## cubic SrF2 (111) with an α-Li2O (111) overlayer
r2SCAN+rVV10 with HSE06 band edges results
valence offset (film less substrate): 4.80 eV
conduction offset (film less substrate): 2.40 eV

## face-centered cubic Pt (100) on a hexagonal BeO (10-10) substrate, coincidence cell 4
r2SCAN+rVV10 with HSE06 band edges results
remark: this method failed a lab check: a barrier's change between two metals on one substrate
electron barrier: 5.73 eV
hole barrier: 3.86 eV

## cubic AlAs (110)/tetragonal Ga2AsP (100) [zincblende (110)] interface
r2SCAN+rVV10 results
work of separation: 2.04 J/m²
shortest distance across: 2.37 Å
interface dipole: -0.106 eV

## P42/mnm MgF2(110) on I4/mmm Sr4As2O(110)
r2SCAN+rVV10 with HSE06 band edges results
valence offset (film less substrate): -7.09 eV
conduction offset (film less substrate): 0.798 eV

## spinel ZnCr2O4 (100) with a hexagonal BeO (10-10) overlayer
r2SCAN+rVV10 with HSE06 band edges results
valence offset (film less substrate): -0.773 eV
conduction offset (film less substrate): 4.57 eV

## cubic ZnSe (110)/tetragonal InGaP2 (100) [zincblende (110)] interface
r2SCAN+rVV10 results
work of separation: 1.44 J/m²
shortest distance across: 2.32 Å
interface dipole: -0.158 eV

## Cr (110) on a Ti2N (101) substrate
r2SCAN+rVV10 results
work of separation: 3.21 J/m²
work of adhesion (at most twice the metal's surface energy): 3.21 J/m²
contact angle: 88.6 degrees
spacing: 1.96 Å

## F-43m AgI(100) on C2/m CuNbO3(110)
r2SCAN+rVV10 results
work of separation: 0.480 J/m²
shortest distance across: 2.54 Å
interface dipole: -0.0259 eV